Calculated properties

We ran PBEsol on Sc diffusion along the coincidence interface of Ru(0001) with Ti-terminated TiN(111) (matched at 16:13 surface cells, rotated by 13.9°, TiN strained by 0.3% and 0.3%) (remark: the same calculation in r2SCAN missed its lab check; an idealized interface) and found that its sum of migration energy along [2-1-10] and any defect formation energy is 4.21 eV, its sum of migration energy along [01-10] and any defect formation energy is 4.21 eV, its minimum activation energy over directions, referenced to bulk diffusion is -0.87 eV and its activation energy in the easiest direction minus the bulk value, plus the segregation energy is -1.20 eV.
We ran HSE06//r2SCAN+rVV10 on the reaction HBr(g) → HBr(surface, split or whole) on initially bare tetragonal SrTiO3(001), TiO2-ended, after adsorbing 5.0 HBr per nm² (1.21 nm² cell) (remark: not checked against measurements; a rebuilt layer, which a real surface needn't reach) and found that its mean reaction energy between zero coverage and this coverage is -1.49 eV and its mean reaction energy between 2.5 nm⁻² and this coverage is -1.30 eV.
We ran r2SCAN+rVV10 on the band of the bend of CH bonded to three C (the higher in wavenumber of 2 such; 24 modes per cell) on diamond(100)-(2×1), with one H on each dimer atom (cell area 1.0 nm²) (remark: not checked against measurements) and found that its infrared intensity I$_{⊥}$ (per cell, field perpendicular to the surface plane) is 0.1 km/mol.
We ran HSE06 on r2SCAN geometries on an O atom (bonded to 2 In and 2 Ga; to 1 In and 2 Ga without the defect; 3.36 Å from the defect) at interstitial H (charge +1; as a hydroxyl; nearest metals Ga at 2.5 Å, In at 2.6 Å, Ga at 2.7 Å, Ga at 2.8 Å and In at 3.2 Å) in amorphous In-Ga oxide (In:Ga = 1:2) (remark: such values missed their lab check; a learned potential made the glass) and found that its C_Q(¹⁷O) is -3.40 MHz.
When a bilayer of GaSe-type Ga2SSe (S-Ga-Ga-Se from the bottom) on GaS with its upper layer shifted 5/12 of the cell's long diagonal from AbbA AccA stacking (sites lettered from the bottom, anions in capitals, strained to a common lattice, AbbA BaaB is at 1/3) is calculated with r2SCAN+rVV10 (remark: not checked against measurements), the relative stacking energy (reference: AbbA BaaB) is 7.90 meV per unit cell, the vertical distance between the nearest atomic planes of adjacent layers is 3.255 Å and the potential step ΔV (upper minus lower vacuum) is 214.1 mV.
When interstitial C near the nitrided SiO$_{2}$/4H-SiC(11-20) interface (depth 0.9 Å on the 4H-SiC side of interface 2, 1-C/2-Si bonded at q = +2, 4-fold Si bonded at q = -2) is calculated with HSE06 (remark: one site in one model; the defect moves or rebonds away from this site; this method missed its lab check), the one third of the trace of the 14N hyperfine tensor A, atom with the most spin, charge state +1 is 22.7 MHz.
When the recoil ejection of AlF from the surface of initially clean Al(100) with 0.8 F atoms added per nm² (recoil of 3.124 eV along the outward normal given to the entire AlF group with the ligands it shares with neighbours, 8 Al–Al and 1 F–Al surface bonds, Al 1.16 Å beneath the top atom, cell area 1.27 nm², 0 K, one trajectory) is calculated with r2SCAN molecular dynamics, the restoring force on AlF at 161.05 fs is 0.25 eV/Å.
We ran r2SCAN on r2SCAN+rVV10 geometries on a C atom (bonded to H and 2 C, and to Zn of the surface; one of 2 alike) of adsorbed InCp (with a ligand detached from its metal) on bare amorphous InGaZnO4 (coverage 0.86 per nm²) (remark: one small patch, and a learned potential made the glass; partly dissociated, with a bond stretched by over 18%) and found that its C Bader charge (ground state) is -0.15 e, its Bader charge of C with the core hole (hole charge included) is -1.29 e, its screening electrons gained by the adsorbate with the core hole (Bader count, which overstates charge transfer) is 0.28 and its initial-state C 1s CLS range over like atoms (max − min) is 0.10 eV.
When a Zn atom (bonded to 5 O; 3.10 Å from the defect) at an O vacancy holding one H (charge -1; as H on metal; the missing O was bonded to 1 In and 3 Zn; nearest metals Zn at 1.9 Å, Zn at 2.0 Å, Zn at 2.1 Å, In at 2.2 Å and Zn at 3.1 Å) in amorphous oxide of In and Zn in the atomic ratio 1:3 is calculated with LAK on r2SCAN geometries (remark: such values missed their lab check; a learned potential made the glass; it may ionize in a larger cell; metals trap two of the electrons, and in HSE06 such forms are almost never as stable as charge +1), the ⁶⁷Zn quadrupole coupling constant (C_Q) is -29.2 MHz.
We ran BEEF-vdW on rev-vdW-DF2 geometries on an ordered monolayer of the thiol C12H10S (R-SH → RS* + H*, R = biphenyl-4-yl, H* on a surface anion) on unfunctionalized GaN(10-10) (remark: this kind of calculation missed its lab check) and found that its grafting density giving the lowest per-molecule energy (of 2.43, 3.04 and 4.06) is 3.04 molecules/nm².
When a C atom (bonded to 3 H and C) of intact adsorbed EtOH on clean Pd(111) (adsorption density 0.95 nm⁻²) is calculated with r2SCAN+rVV10, the shortest C–H bond length is 1.09 Å, the longest C–H bond length is 1.10 Å, the C–C bond length is 1.50 Å and the height relative to the topmost heavy atom of the surface before adsorption is 3.2 Å.
We ran r2SCAN ΔSCF on r2SCAN+rVV10 geometries on a W atom (bonded to 2 O and 2 Cl, and to O of the surface) of intact adsorbed WO2Cl2 on α-cristobalite SiO2(101) with 4.9 single silanols per nm² (coverage 0.61 per nm²) (remark: its lab check passed, but had no case like this; its calibration, in a metal, may not carry over; less sure for a transition metal in a compound) and found that its binding energy E$_{b}$ of the tungsten 4f7/2 level with respect to the vacuum level of the surface without adsorbates (calibrated to one measured line) is 41.65 eV.
We ran LAK on r2SCAN geometries on an O atom (bonded to 2 In, 1 Ga and 1 Zn at 2.00 to 2.13 Å) in amorphous In-Ga-Zn oxide (In:Ga:Zn = 1:4:1) (defect-free, quenched sample 8) (remark: such values missed their lab check; a learned potential made the glass) and found that its C_Q(¹⁷O) is 1.50 MHz.
We ran PW6B95-D3(BJ)//ωB97X-D3(BJ) on an intermediate in the insertion reaction HfI$_{4}$ + GeH$_{2}$ → Hf(GeH$_{2}$I)I$_{3}$ in the gas phase (2S+1 = 1, bonds present: old and new, off-path structure) (remark: not checked against measurements) and found that its ΔH(298 K) relative to separated reactants is -150.5 kJ mol⁻¹.
When an O atom (bonded to 3 In; 3.47 Å from the defect) at interstitial H (charge -1; as H on metal; nearest metals In at 1.8 Å, In at 2.3 Å, Ga at 2.4 Å, Ga at 2.6 Å and Ga at 2.9 Å) in amorphous In-Ga oxide (In:Ga = 3:1) is calculated with LAK on r2SCAN geometries (remark: such values missed their lab check; a learned potential made the glass; it may ionize in a larger cell; usually not the lowest form at this charge), the C_Q(¹⁷O) is 3.64 MHz.
We ran rev-vdW-DF2//r2SCAN+rVV10 on the reaction Zr(hfac)3* + F* + Hhfac(g) → Zr(hfac)4* + HF(g) at a top Zr atom (originally bonded to 6 F; already out on the surface, 6.4 Å from its lattice site) on fluorinated monoclinic ZrO2(-111), with 18.0 F per nm² (in a rebuilt form of the surface, 1.33 nm² cell) (remark: not checked against measurements; crowded by its periodic images; the last uptake includes an O atom's return to its site; the surface has many rebuilt forms, and lower ones may exist; the surface is metastable, as it has a lower form) and found that its reaction energy of the ligand's uptake is 0.58 eV.
We ran r2SCAN+rVV10 on r2SCAN geometries on an extra Ti atom in amorphous Al3O3N (mean over cells' lowest sites) (remark: not checked against measurements; a learned potential made the glass) and found that its transition level ε(4+/3+) measured from the VBM is 1.65 eV and its transition level ε(3+/2+) measured from the VBM is 1.93 eV.
When an O atom (bonded to 4 Zn at 1.92 to 2.08 Å) in amorphous oxide of Ga and Zn in the atomic ratio 1:5 (sample 5, generated by quenching, no defect introduced) is calculated with LAK on r2SCAN geometries (remark: such values missed their lab check; a learned potential made the glass), the C_Q(¹⁷O) is 2.07 MHz.
When interstitial Au at the Frank partial of interstitial type in Si in Fd-3m (Burgers vector 1/3⟨111⟩, line along ⟨110⟩, fault plane (111), core structure: 5/7 ring, with every atom fourfold, one defect per 15.4 Å of line) is calculated with r²SCAN (remark: this method missed its lab check), the defect–dislocation binding energy for q = +1, positive for attraction is 2.05 eV and the defect–dislocation binding energy for q = 0, positive for attraction is 2.38 eV.
We ran rev-vdW-DF2//r2SCAN+rVV10 on the etch step HBr(g) → Br (on 1 Zr) + H (on 1 O) (HBr splitting its H-Br bond, starting over Zr and O) on hydroxylated monoclinic ZrO2(-111), with 2.3 terminal OH, 2.3 bridging OH and 2.3 H2O per nm² (1.33 nm² cell) (remark: not checked against measurements) and found that its energy barrier from the adsorbed reactants to the transition state is 0.09 eV, its ΔE‡ measured from the separated reactants is -0.29 eV, its E$_{a}$ (reverse) is 1.12 eV and its overall forward barrier (maximum energy rise between any two states in reaction order) is 0.09 eV.
When a Zn atom (bonded to 5 O; 3.58 Å from the defect) at interstitial H (charge -1; as H on metal; nearest metals In at 1.9 Å, In at 1.9 Å, In at 2.5 Å, In at 3.1 Å and In at 3.4 Å) in amorphous In-Zn oxide (In:Zn = 2:1) is calculated with r²SCAN (remark: not checked against measurements; a learned potential made the glass; the structure isn't a minimum in HSE06; usually not the lowest form at this charge; includes a lasting rearrangement of the glass; without the cell's charged background, about 0.2 eV higher per unit of positive charge; with the core hole its sign may differ), the Zn 1s binding energy shift without final-state effects, relative to the Zn average in the defect-free film is 0.08 eV and the initial-state Zn 1s core-level shift (CLS) from the same atom's binding energy in the pristine structure is -0.01 eV.
When the O vacancy next to Y at the La position in A-type lanthanum oxide (charge -1, spin 1/2, on the O site with 6 La at a mean 2.73 Å, about C1 symmetry, nucleus: O with 1 Y at 2.29 Å and 3 La at 2.31 to 2.35 Å, 4.56 Å from the atom with the most spin) is calculated with HSE06 (remark: this charge is never the stable one; the defect's images may have set the spin's place), the a$_{iso}$(¹⁷O) is -2.43 MHz, the A$_{dip}$(¹⁷O) (A∥ = A$_{iso}$ + 2A_dip) is -3.54 MHz, the quadrupolar coupling constant χ of oxygen-17 is 0.90 MHz, the electric field gradient asymmetry parameter is 0.89, the ∫(ρ↑ − ρ↓) dV over the atom's Voronoi cell is 0.064 electrons and the p contribution to the site's PAW-sphere spin magnetisation is 0.014 electrons.
We ran CCSD(T)//ωB97X-D3(BJ) on the gas-phase dissociative ionization e⁻ + InMe(Me-amd) → In(Me-amd)⁺ + CH3 + 2 e⁻ (Me-amd: N,N'-dimethylacetamidinato) (remark: not checked against measurements) and found that its thermodynamic threshold (T = 0 K) is 7.95 eV.
When a primary knock-on fluorine atom in aluminum fluoride (AlF$_{3}$) (α-AlF$_{3}$, CN = 2 (Al), 176 atoms, 0 K, knock-on ~3° off a bond direction, heading into the bonded neighbour, 3° from the closest bond, θ$_{c}$ = 124°, miss distance 0.1 Å to the Al atom 1.8 Å in front, one MD run with 56.3 eV PKA energy) is calculated with RPBE on r2SCAN geometries (remark: not checked against measurements), the stored energy E$_{stored}$ of the displacement damage after structural relaxation is 5.58 eV.